First-principles data

Calculations on the reaction Mo(C6H6)2 → Mo(C6H6)* + C6H6 on SiOCH model surface of methylated a-SiO₂ (2.8 Si-CH₃/nm², 1.4 OH/nm²) (1.45 nm² cell, gas at 10 Pa) with transition-state theory on optB88-vdW//r2SCAN+rVV10 (remark: r2SCAN+rVV10 missed its lab check on sticking probabilities; a lower path may exist; an upper limit; from a constrained structure, not a true saddle; one patch of a glass that a learned potential made; the slab may have a lower form; with estimated vibrations) yield a log10 of the rate constant from the adsorbed state in s⁻¹ at 250 °C of -0.4. Calculations on the reaction Si3H8 → SiH(SiH3)2* + H* on a-Al₂O₃ (7.2 OH/nm²) (1.11 nm² cell, gas at 10 Pa) with transition-state theory on rev-vdW-DF2//r2SCAN+rVV10 (remark: this method missed its lab check on sticking probabilities; a higher saddle may lie on the way; includes a surface proton's move; one patch of a glass that a learned potential made; the slab has a lower form; with estimated vibrations) yield a log10 of the rate constant from the adsorbed state in s⁻¹ at 250 °C of -2.3. Calculations on the reaction hexyne → C6H10* (in which the surface's Si-Si bond parts; hexyne = 3-hexyne) on Si(100)-2×1:H, with a single H on every dimer atom (1.18 nm² cell, gas at 10 Pa) with transition-state theory on optB88-vdW//r2SCAN+rVV10 (remark: r2SCAN+rVV10 missed its lab check on sticking probabilities; with estimated vibrations) yield a log10 of the rate constant from the adsorbed state in s⁻¹ at 250 °C of -5.7. Calculations on the reaction Ru(tmm)(CO)3 → Ru(tmm)(CO)2* + CO (Ru(tmm)(CO)3 = tricarbonyl(trimethylenemethane)ruthenium) at a full inhibitor layer of aniline (bound by aniline + OH* → C6H6N* + H2O; 2.7 per nm²) on a-TiO₂ (4.1 OH/nm²) (1.46 nm² cell, gas at 10 Pa) with transition-state theory on rev-vdW-DF2//r2SCAN+rVV10 (remark: not checked against measurements; from a constrained structure, not a true saddle; one patch of a glass that a learned potential made; with estimated vibrations) yield a log10 of the rate constant from the adsorbed state in s⁻¹ at 250 °C of -3.7. With transition-state theory on rev-vdW-DF2//r2SCAN+rVV10, we obtain for the reaction Hf(NMe2)4 → C8H23HfN4* + H* (by C-H scission; Hf(NMe2)4 = tetrakis(dimethylamido)hafnium) at a full inhibitor layer of butylphosphonic acid (bound by BuPO3H2 → PC4H10O3* + ½ H2; 5.7 per nm²), less one molecule per cell, on pristine Ru(0001) (1.57 nm² cell, gas at 10 Pa) (remark: not checked against measurements; from a constrained structure, not a true saddle; the reference layer relaxed to a lower form; with estimated vibrations) a log10 of the rate constant from the adsorbed state in s⁻¹ at 250 °C of -34.4. With transition-state theory on rev-vdW-DF2//r2SCAN+rVV10, we obtain for the reaction MoOCl4 → MoOCl3* + Cl* at a full inhibitor layer of butanal (bound by butanal → C4H7O* + ½ H2; 4.0 per nm²) on pristine W(110) (1.48 nm² cell, gas at 10 Pa) (remark: not checked against measurements; from a constrained structure, not a true saddle; the adsorbed precursor is ionized, so this holds only at about one per cell; the inhibitors move aside, over an unknown barrier; the top may be a constrained point on the way into the layer; with estimated vibrations) a log10 of the rate constant from the adsorbed state in s⁻¹ at 400 °C of 9.5. With transition-state theory on optB88-vdW//r2SCAN+rVV10, we obtain for the reaction ethanedithiol → C2H5S2* + H* (by S-H scission; ethanedithiol = 1,2-ethanedithiol) on a-HfO₂ (6.7 OH/nm²) (1.19 nm² cell, gas at 10 Pa) (remark: r2SCAN+rVV10 missed its lab check on sticking probabilities; one patch of a glass that a learned potential made; with estimated vibrations) a log10 of the rate constant from the adsorbed state in s⁻¹ at 250 °C of 9.5. Calculations on the reaction SiMe2(nOct)(NMe2) → SiMe2(nOct)* + NMe2* (SiMe2(nOct)(NMe2) = (dimethylamino)dimethyl(octyl)silane) on pristine Mo(110) (1.54 nm² cell, gas at 10 Pa) with transition-state theory on optB88-vdW//r2SCAN+rVV10 (remark: r2SCAN+rVV10 missed its lab check on sticking probabilities; crowded by its periodic images; with estimated vibrations) yield a log10 of the rate constant from the adsorbed state in s⁻¹ at 250 °C of 4.3. With transition-state theory on ωB97M-V//r2SCAN+rVV10, we obtain for the reaction Ru(tmm)(CO)3 → RuC7H6O3(NH2)* (in which the surface's Si-N bond parts, with what it took from the surface in brackets; Ru(tmm)(CO)3 = tricarbonyl(trimethylenemethane)ruthenium) on amorphous Si₃N₄ with 4.3×10¹⁴ cm⁻² NH₂ and 4.3×10¹⁴ cm⁻² NH (1.16 nm² cell, gas at 10 Pa) (remark: r2SCAN+rVV10 missed its lab check on sticking probabilities; its edge-sharing tetrahedra may be unusually reactive; one patch of a glass that a learned potential made; the slab has a lower form; with estimated vibrations) a log10 of the rate constant from the adsorbed state in s⁻¹ at 250 °C of -5.7. With transition-state theory on optB88-vdW//r2SCAN+rVV10, we obtain for the reaction Ru(EtCp)(dmpd) → Ru(EtCp)* + dmpd* (Ru(EtCp)(dmpd) = (2,4-dimethylpentadienyl)(ethylcyclopentadienyl)ruthenium) at a full inhibitor layer of acetylacetone (enol) (bound by Hacac → C5H7O2* + ½ H2; 3.4 per nm²) on bare TiN(100) (1.78 nm² cell, gas at 10 Pa) (remark: not checked against measurements; a surface atom is drawn up, over an unknown barrier; from a constrained structure, not a true saddle; its electronic state is in doubt; with estimated vibrations) a log10 of the rate constant from the adsorbed state in s⁻¹ at 250 °C of -52.6. With transition-state theory on HSE06-D3(BJ)//r2SCAN+rVV10, we obtain for the reaction O-H* + MoOCl4 → O-MoCl4(OH)* on a-MoO₃ with 4.1 OH/nm² (Mo native oxide model) (1.46 nm² cell, gas at 10 Pa) (remark: r2SCAN+rVV10 missed its lab check on sticking probabilities; an upper limit; from a constrained structure, not a true saddle; one patch of a glass that a learned potential made; with estimated vibrations) a log10 of the rate constant from the adsorbed state in s⁻¹ at 250 °C of -1.4.